Calculated properties

Pb3Cd3Th2 in Pmmm by r²SCAN => nearest-neighbour Cd–Cd distance 3.23 angstrom, d_NN(Cd–Pb) 3.29 angstrom, d_NN(Th–Pb) 3.30 angstrom
Ta4MoFe3 in Pmmm by r²SCAN => avg. Bader charge (Ta) 0.75 e, avg. Bader charge (Mo) -0.68 e, avg. Bader charge (Fe) -0.78 e
LaScPt2Zn in I-4m2 by r²SCAN => width of the photon-energy range with hyperbolic dispersion 0.00 eV, average interband ε₂ between 800 and 2500 nm 39
Sc3C2 in R-3m by r2SCAN+rVV10 => Sc 3d contribution to N(E_F) in states per eV per Sc atom 0.21, C 2p contribution to N(E_F) in states per eV per C atom 0.12
Ag2LiKCl4 in I222 by r2SCAN+rVV10 shifted to the HSE06 gap => refractive index for 589 nm light polarised parallel to the a-axis 1.91, refractive index n along [010] at λ = 589 nm 1.89, refractive index n in the crystallographic c direction at λ = 589 nm 1.81
IrRh2RuLa6 in R3 by r²SCAN => d_NN(La–Ru) 2.83 angstrom, d_NN(La–Rh) 2.87 angstrom, d_NN(La–Ir) 2.90 angstrom
Sn6PdBa2 in P-3m1 by r²SCAN => optical reflectivity R at 450 nm 59 %, optical reflectivity R at 550 nm 59 %, optical reflectivity R at 633 nm 59 %, optical reflectivity R at 650 nm 59 %
CaSr2Ba in F-43m by r²SCAN => mean Bader basin volume V_Bader of Ba 47.7 Å3, mean Bader basin volume V_Bader of Sr 45.4 Å3, mean Bader basin volume V_Bader of Ca 79.8 Å3
Ga2SnF8 in P-3m1 by r2SCAN shifted to the HSE06 gap => ordinary index n_o at 589 nm (E ⊥ c) 1.63, refractive index n in the crystallographic c direction at λ = 589 nm 1.70
ZrPr2Se5 in Pnma by r²SCAN => density of states effective mass for electrons 0.65 m_0, effective DOS N_c (T = 300 K) 1.3e+19 cm^-3, energy distance from the lowest conduction band to the next 0.36 eV, effective hole mass 0.54 m_0, m*_DOS,h 0.53 m_0, effective density of states in the valence band at 300 K 9.7e+18 cm^-3
In2CuAgTe4 in I-42m by r2SCAN+rVV10 => linear pressure coefficient of E_g 57.6 meV/GPa, calculated volumetric deformation potential of the energy gap -2.81 eV, calculated a_V (lowest direct gap) -2.81 eV, K 48.8 GPa
W2Sr3N6 in I4/mmm by r²SCAN => EFG V_zz (W) 47.1 ×10²¹ V/m², η of the EFG at W 0.00
SnBi2S4 in R-3m by r2SCAN+SOC => spin-orbit-induced spin splitting in the valence band 0.00 meV, VB spin-splitting coefficient α 0.00 eV Å, spin splitting Δ_CB 0.00 meV, spin-splitting strength α in the conduction band 0.00 eV Å
CdPdTi in P4/nmm by r²SCAN => d_NN(Ti–Pd) 2.66 angstrom, d_NN(Pd–Cd) 2.88 angstrom
Ra2SrNpO6 in P21/c by r2SCAN+U => ΔE_hull 0.0 meV atom⁻¹, D_calc 8.13 g cm⁻³
MoTaMnO6 in P4_2nm by r2SCAN+U => basal-plane hole effective mass 1.1 m_0
MnBaO4 in P2_12_12_1 by r2SCAN+U => effective hole mass parallel to a 4.4 m_0, effective mass of holes in the b direction 12 m_0
Sn2AuBa in Cmcm by r²SCAN => plasma energy 3.95 eV, root mean square (RMS) electron velocity on the Fermi surface 7.55 ×10⁵ m/s, ρ_0 × λ 25.3 ×10⁻¹⁶ Ω m², lowest Drude plasma frequency 2.32 eV, largest principal value of ω_p 5.06 eV, ρλ product along the best axis 16.1 ×10⁻¹⁶ Ω m²
V2I3Br in C2/m by HSE => max abs(m) in V atomic spheres 2.62 μ_B
Tc3RbBr10 in C2/m by r2SCAN+rVV10 => n(Rb 4p) per atom summed over filled states 6.0, centroid of the occupied Rb 4p PDOS (E_VBM = 0) -9.64 eV, n(Tc 4d) per atom summed over filled states 5.6, centroid of the occupied Tc 4d PDOS (E_VBM = 0) -3.01 eV, n(Br 4p) per atom summed over filled states 5.3, centroid of the occupied Br 4p PDOS (E_VBM = 0) -2.44 eV
AuRh6Nb5 in Immm by r²SCAN => n(Nb 4d) per atom summed over filled states 4.1, centre of gravity of the occupied Nb 4d states with respect to the Fermi energy -2.55 eV, n(Rh 4d) per atom summed over filled states 8.2, centre of gravity of the occupied Rh 4d states with respect to the Fermi energy -2.87 eV, n(Au 5d) per atom summed over filled states 9.5, centre of gravity of the occupied Au 5d states with respect to the Fermi energy -5.25 eV
AmUS3 in Pnma by HSE => calculated bandgap 0.22 eV
Sc2Te3 in Fdd2 by r2SCAN+rVV10 => n(Sc 3d) per atom summed over filled states 1.7, centroid of the occupied Sc 3d PDOS (E_VBM = 0) -2.30 eV, n(Te 5s) per atom summed over filled states 1.8, centroid of the occupied Te 5s PDOS (E_VBM = 0) -10.83 eV, n(Te 5p) per atom summed over filled states 4.6, centroid of the occupied Te 5p PDOS (E_VBM = 0) -2.39 eV
RhTl2LiCl6 in P-3m1 by r2SCAN+rVV10 => calculated bandgap 1.85 eV
RuMgKCl6 in P312 by r2SCAN+rVV10 => calculated E_g^dir 0.67 eV
AcSbF8 in P2_1/m by r²SCAN => d_NN(Sb–F) 1.86 angstrom, d_NN(Ac–F) 2.41 angstrom
SnCuCe in P6_3/mmc by r²SCAN => density of states at the Fermi energy 0.15 per eV per atom
AlTa3(PO4)6 in R3 by r²SCAN => basal-plane hole effective mass 6.8 m_0, hole effective mass along the c axis 18 m_0
Au4HfMg3 in P4/mmm by r²SCAN => bulk modulus 101 GPa
AlCuCa in Pnma by r²SCAN => Cu quadrupolar coupling magnitude 25.5 MHz, highest Cu NQR frequency 12.8 MHz, EFG V_zz (Al) -1.18 ×10²¹ V/m², η of the EFG at Al 0.07, Al quadrupolar coupling magnitude 4.18 MHz, highest Al NQR frequency 1.25 MHz
Ba2Cd2Sb3 in C2/m by r2SCAN+rVV10 shifted to the HSE06 gap => refractive index (589 nm, 58° from c) 3.70, refractive index n along [010] at λ = 589 nm 4.41, RI at 589 nm (vibration direction 21° from a) 4.45
WCsO2F3 in Imma by r²SCAN => d_NN(W–O) 1.72 angstrom, d_NN(W–F) 1.90 angstrom, d_NN(Cs–O) 3.05 angstrom